Simulation summary

Formula & Symmetry & Case & Theory & Remark & Result \\
\hline
amorphous InGaZnO4 with 6.9 OH per nm² & - & surface Ga atom (bonded to 4 O; 1.6 Å below the adsorbate-free surface's top heavy atom) beside the adsorbed product of the step O-ZnEt* + H2O → O-Zn(OH)* + C2H6 (earlier: ZnEt2 binds at O-H and loses Et as C2H6), coverage 0.86 per nm² & r2SCAN+rVV10 & one small patch, and a learned potential made the glass; the surface is metastable, as it has a lower form; the product may have lower forms & shortest bond length Ga-O 1.81 Å; longest bond length Ga-O 1.89 Å \\
β-Si3N4 & P63/m, No. 176 & (C(Si)–C(N)) defect complex, charge 0, Cs symmetry, atom: the defect's C nearest to N, with 3 N and 1 C as neighbours & DFT (r2SCAN) & - & single-atom (Einstein) wavenumber (stiffest axis, with all other atoms held) 846 cm-1; single-atom (Einstein) wavenumber (middle axis, with all other atoms held) 743 cm-1; single-atom (Einstein) wavenumber (softest axis, with all other atoms held) 726 cm-1 \\